{"compound": "SrMg4Ag2", "space_group": "P42/mnm", "method": "PET-MAD-S 1.6 (machine-learned potential)", "enthalpy of formation [eV atom⁻¹]": -0.21}
{"compound": "calciotantite (CaTa4O11)", "method": "DFT (r2SCAN)", "enthalpy of formation [eV atom⁻¹]": -3.21}
{"compound": "LaCe3Pt16In4", "space_group": "P-43m", "method": "hybrid DFT (HSE06)", "remark": "doubtful: it includes the strain energy of another functional's geometry", "enthalpy of formation [eV atom⁻¹]": -0.96}
{"compound": "Ga5 Mo1 Sc2", "space_group": "I4mm", "method": "vdW-DF-C09", "remark": "doubtful: it includes the strain energy of another functional's geometry", "enthalpy of formation [eV atom⁻¹]": -0.44}
{"compound": "Si4GeSn3", "space_group": "P3m1", "method": "rMS-RPBEl", "remark": "doubtful: it includes the strain energy of another functional's geometry", "enthalpy of formation [eV atom⁻¹]": 0.17}
{"compound": "Ge1 Ni3", "space_group": "I4/mmm", "method": "hybrid DFT (HSE06)", "remark": "doubtful: it includes the strain energy of another functional's geometry", "enthalpy of formation [eV atom⁻¹]": -0.22, "measured": "Ge1 Ni3 (Pm-3m): formation enthalpy -117 kJ/mol"}
{"compound": "I1 O1 Pu1", "space_group": "P4/nmm", "system": "two-dimensional crystal, 1 monolayer", "method": "SevenNet-0 (machine-learned potential)", "remark": "doubtful: it includes the strain energy of another functional's geometry", "enthalpy of formation [eV atom⁻¹]": -2.39}
{"compound": "Ag3 Bi2 Cu1 O6", "space_group": "Pc", "method": "DFT (r2SCAN)", "enthalpy of formation [eV atom⁻¹]": -0.68}